Task: estimate the PBEsol result for a Pb substitutional on Cu (site 2 of 2) in monoclinic Cu2SnS3 (1 in 12).
Answer: calculated gap between filled and empty levels 0.000 eV

Q: What does HSE06 give for a Bi substitutional on Te (site 2 of 5) in ordered Ga1.5Al0.5Se0.5Te2.5 (space group #8) (1 in 15)?
A: The calculated gap between filled and empty levels is 0.000 eV.

Task: estimate the HSEsol result for a neutral Ge vacancy (site 2 of 2) in Ge3Si13 (space group C2) (48-atom cell).
Answer: calculated gap between filled and empty levels 0.144 eV

Q: What does LDA give for PdSnS (space group #198)?
A: The calculated gap between filled and empty levels is 0.043 eV.